DFT results

- YPd (Cmcm): RPBE + Boltzmann transport (remark: the same calculation in r2SCAN missed its lab check) phonon-limited electrical resistivity along a at 673 K 35.8 μΩ-cm, b-axis phonon-limited resistivity at 673 K 58.5 μΩ-cm, phonon-limited electrical resistivity along c at 673 K 24.6 μΩ-cm, ρph,avg at 673 K (average over directions) 35.0 μΩ-cm
- the reaction star-C4* → CCC* + C* on Rh(111), star-C4: three bare carbon atoms around a fourth: rev-vdW-DF2 (remark: not checked against measurements) reaction energy with each species adsorbed separately -0.65 eV
- CuCl(110), reaction Cu* + Cl* + CNCH3(g) → Cu vacancy + CuCl(CNCH3)(g) at a top Cu atom (originally bonded to 3 Cl), simulation cell with a 1.60 nm² cross-section parallel to the surface: HSE06-D3(BJ)//r²SCAN+rVV10 (remark: not checked against measurements; the whole slab distorted, so it may not be the real surface) overall ΔE per removed atom 0.97 eV
- one Pd atom on free-standing pristine monolayer 1T-SnS2: rev-vdW-DF2 on r²SCAN+rVV10 geometries (remark: not checked against measurements) through-sheet diffusion barrier from where the atom lands 2.03 eV
- CrO⁻ formation by electron attachment to gas-phase CrOF with loss of a neutral fluorine atom: CCSD(T)//ωB97X-D3(BJ) (remark: not checked against measurements; some of this molecule's thresholds have a large triples correction; a ground state's spin is unsure) reaction threshold energy from thermochemistry at 0 K 4.68 eV
- zinc-blende SiGe (F-43m), Co on Si's site, an ordered alloy, in its lowest form at each charge: DFT (r2SCAN) (remark: not checked against measurements) lowest principal value of the defect elastic dipole, q = -1, Fermi energy at the valence-band maximum (expansion positive) -6.0 eV, P2 (principal elastic dipole components ordered P1 ≤ P2 ≤ P3, positive = expansive), q = -1, EF = E_VBM 0.7 eV, maximum eigenvalue of the elastic dipole tensor Pij for q = -1 and EF = E_VBM (positive = expansive) 0.7 eV
- Si₄₄O₆₆ model of amorphous SiOₓ with x = 1.5, reaction Si-Si + NH3 → Si-NH2 + H-Si of one molecule with one Si-Si bond, breaking one 2.42 Å bond picked to give a low-energy transition state, where the target Si bonds to 2 O and 2 Si and the outgoing Si to 2 O and 2 Si, making angles of 102°, 111° and 117° with the bond being broken: PBE0-D3(BJ) on r²SCAN+rVV10 geometries (remark: not checked against measurements; the glass is a bond-switching model) energy of the pre-reaction complex relative to the gas-phase molecule and the bare glass -0.23 eV
- amorphous Ga-Zn-O with Ga:Zn = 2:1, O atom (bonded to 1 Ga and 2 Zn; 3.27 Å from the defect) at an O vacancy holding one H (charge +1; as H on metal; the missing O was bonded to 3 Ga; nearest metals Ga at 1.8 Å, Ga at 2.0 Å, Ga at 2.3 Å, Ga at 3.3 Å and Zn at 3.4 Å): DFT (r2SCAN) (remark: not checked against measurements; a learned potential made the glass; without the cell's charged background, about 0.2 eV higher per unit of positive charge; with the core hole its sign may differ) O 1s binding energy shift in the initial-state approximation, relative to the O mean in the pristine film -0.52 eV, O 1s binding energy shift without final-state effects, relative to the same atom in the absence of the defect 0.08 eV
- P42/nmc ZrO₂ containing 4.69% uncompensated V_O per O site, Zr₃₂O₆₁ supercell, zero stress: r²SCAN+rVV10 ρ 6.060 g/cm3, effective polar phonon frequency 218 cm-1
- reaction AlH(OH₂)(g) + e⁻ → Al(OH₂)⁺(g) + H⁻(g) + e⁻: PBE0-D3(BJ)//ωB97X-D3(BJ) (remark: not checked against measurements; a structure keeps a stray imaginary mode) reaction threshold energy from thermochemistry at 0 K 7.52 eV
- gas-phase reaction GaBr3(NCMe) → GaBr3 + MeCN, NCMe: acetonitrile: PBE0-D3(BJ) (remark: this method missed its lab check) bond dissociation enthalpy at 298 K 76.9 kJ mol⁻¹, entropy of reaction at 298 K and 1 bar 138 J/(mol K)
- diamond (C), substitutional arsenic atom, charge +1, defect conc. 1E20 cm-3, w/o free-carrier scattering: HSE06 (partly with r²SCAN force constants) + T-matrix and Boltzmann transport (remark: the same calculation in r2SCAN missed its lab check on dopants that give free carriers; from a small supercell, whose images affect the defect strongly) average inverse relaxation time for phonon-defect scattering at 4 THz (mass term only) 1.5 ns⁻¹, average inverse relaxation time for phonon-defect scattering at 6 THz (mass term only) 14 ns⁻¹, average inverse relaxation time for phonon-defect scattering at 8 THz (mass term only) 130 ns⁻¹, average inverse relaxation time for phonon-defect scattering at 12 THz (mass term only) 240 ns⁻¹, average inverse relaxation time for phonon-defect scattering at 16 THz (mass term only) 76 ns⁻¹, average inverse relaxation time for phonon-defect scattering at 24 THz (mass term only) 75 ns⁻¹
- amorphous HfO2 between Ti3AlC(001) electrodes, Ti atom (bonded to 1 O at 1.95 Å, 1 C at 2.06 Å and 4 Al at 2.79 to 3.04 Å; in the electrode's outer plane) in a stack: PBEsol ΔSCF on r²SCAN geometries (remark: atoms' shifts narrowly missed their lab check; one small model of the interface; the stack's own moments are left out) Ti 2p3/2 core-level binding energy referenced to EF and calibrated against one experimental peak 454.91 eV, EB(Ti 2p) − mean EB(Ti 2p, electrode interior) 0.29 eV, Ti 2p BE shift due to initial-state effects, relative to the average BE inside the electrode 0.44 eV, final-state component of the Ti 2p CLS (vs. mean line in the electrode interior) -0.15 eV
- an O vacancy with added N near the interface of amorphous SiO2 on amorphous InGaZnO4, 3.3 Å into the amorphous InGaZnO4 from interface 1: HISS (remark: one site in one model; a metastable level in HSE06; the glass itself may hold the carrier; includes a wider rearrangement of the stack; its depth differs with its charge; the same calculation in HSE06 missed its lab check) (+1/0) charge transition level above the VBM of amorphous InGaZnO₄ 3.03 eV
- amorphous In-Zn-O with In:Zn = 1:1, O atom (neighbours Zn at 1.98 Å (which has 5 O), Zn at 2.05 Å (4 O), In at 2.08 Å (6 O), In at 2.11 Å (5 O)), no defects, quench #2, broadening = 1 eV, energy calibrated to expt. ZnO peak: r²SCAN with half a core hole (remark: such values missed their lab check; a learned potential made the glass) onset energy of the oxygen K-edge NEXAFS spectrum at the 0.25 Mb level 531.95 eV, center of gravity of the O K-edge absorption from 528 to 548 eV 538.87 eV, energy position of peak 1 of 3 in the O K-edge X-ray absorption near-edge structure 533.5 eV, O K-edge NEXAFS peak energy (2nd peak out of 3) 535.0 eV, O K-edge XANES peak position (peak 3 of 3) 538.6 eV
- reaction GeH₂(OH)-GeH₃ + HF₂⁻ (Ge-Ge cleavage, aqueous, Ge cluster model), adduct-free direct pathway, 1 M etchant, 3 added explicit waters: ωB97M-V/SMD//B3LYP-D4 (remark: this method missed its lab check; the vibrations don't confirm a saddle) electronic energy of the first transition state relative to the separated reactants (Ge-F forms and Ge-Ge breaks) 64.4 kJ/mol
- PbOCl → PbCl + O (gas phase): ωB97M-V//ωB97X-D3(BJ) (remark: not checked against measurements) BDE at 0 K 2.63 eV
- SeF₂⁻ formation by electron attachment to gas-phase SeF₃ with loss of a neutral fluorine atom: CCSD(T)//ωB97X-D3(BJ) (remark: not checked against measurements) reaction threshold energy from thermochemistry at 0 K 0.57 eV
- MoSi₂ (I4/mmm), off-center substitutional Cl at the Mo site: RPBE (remark: not checked against measurements) formation energy relative to the most stable Cl site in the extreme Mo-rich limit, where a native defect has zero formation energy 5.85 eV, formation energy relative to the most stable Cl site in the extreme Si-rich limit, where a native defect has zero formation energy 0.00 eV, relative formation energy of Cl (most stable site = 0) at chemical potentials midway between the two limits 1.83 eV
- clean stepped Si(001)-2×1 with rebonded SB steps, reaction SnH4(g) → SnH3* + H* (dissociative adsorption) at two neighbouring rebonded atoms at a step's foot (bare Si and bare Si), cell cross-section 4.73 nm² parallel to the surface: rev-vdW-DF2//r²SCAN+rVV10 (remark: not checked against measurements; a structure isn't fully relaxed; its electronic state is in doubt; the steps were kept buckled, though a level form with spins is lower in some methods) reaction energy relative to the separated reactants -2.44 eV
- TiPtSi (Pnma), r2SCAN structure, axes b < a < c: LAK + Boltzmann transport with a constant mean free path (remark: the same calculation in r2SCAN missed its lab check; a component's sign depends on the scattering that is assumed) weak-field ordinary Hall coefficient at 295 K with the magnetic field along the a axis 8.88 ×10⁻¹⁰ m³/C, ordinary RH at 295 K (H ∥ b, low-field limit, negative if electron-like) 91.0 ×10⁻¹⁰ m³/C, initial slope dρ_H/dB of the ordinary Hall resistivity at 295 K for B ∥ c (negative if electron-like) 49.8 ×10⁻¹⁰ m³/C, direction-averaged initial slope dρ_H/dB of the ordinary Hall resistivity at 295 K (negative if electron-like) 49.9 ×10⁻¹⁰ m³/C
- reaction Co(Me-amd)* + H* → Co* + HMe-amd* on Si-terminated CoSi2(111), HMe-amd: N,N'-dimethylacetamidine, Me-amd: N,N'-dimethylacetamidinate: harmonic transition-state theory on rev-vdW-DF2 (remark: this method missed its lab check on barriers; only an estimate, as no saddle converged) log10 of the forward rate coefficient in s⁻¹ per surface site at 200 °C, for unit coverages of the reactants 0.8, log10 of the forward rate coefficient in s⁻¹ per surface site at 300 °C, for unit coverages of the reactants 2.9, log10 of the forward rate coefficient in s⁻¹ per surface site at 400 °C, for unit coverages of the reactants 4.4, log10 of the reverse rate coefficient in s⁻¹ per surface site at 300 °C, for unit coverages of the reacting species 9.2
- hydroxylated α-cristobalite SiO₂(101) with 4.9 single silanols per nm², reaction O-BCl2* + H2O + H2O → O-BCl(OH)* + HCl + H2O (co-reactant's ligand exchange; following O-H* + BCl3 → O-BCl2* + HCl; the grafted B is bonded to one O of the surface), cell cross-section 1.63 nm² parallel to the surface: transition-state theory on rev-vdW-DF2//r²SCAN+rVV10 (remark: r2SCAN+rVV10 missed its lab check on barriers; the products lie above the transition state) log10 of the rate coefficient in s⁻¹ for crossing the barrier out of the adsorbed state at 100 °C 9.9, log10 of the rate coefficient in s⁻¹ for crossing the barrier out of the adsorbed state at 200 °C 10.5, log10 of the rate coefficient in s⁻¹ for crossing the barrier out of the adsorbed state at 300 °C 11.0, log10 of the rate coefficient in s⁻¹ for crossing the barrier out of the adsorbed state at 400 °C 11.2
- a-InGaZnO₄, random atom, defects: none: LAK ΔSCF on r²SCAN geometries (remark: not checked against measurements; a learned potential made the glass) average O 1s BE shift for the 3 sites with 2 In and 2 Zn nearest neighbors (vs. the O mean in the defect-free film) -0.39 eV, average O 1s BE shift for the 3 sites with 3 In and 1 Ga nearest neighbors (vs. the O mean in the defect-free film) -0.01 eV, average O 1s BE shift for the 5 sites with 3 In and 1 Zn nearest neighbors (vs. the O mean in the defect-free film) -0.13 eV, average O 1s BE shift for the 5 sites with 1 In and 2 Ga nearest neighbors (vs. the O mean in the defect-free film) 0.33 eV, mean O 1s binding energy of the 3 sites bound to 1 In, 2 Ga and 1 Zn minus that of all O atoms in the defect-free film 0.43 eV, mean O 1s binding energy of the 11 sites bound to 1 In, 1 Ga and 1 Zn minus that of all O atoms in the defect-free film -0.21 eV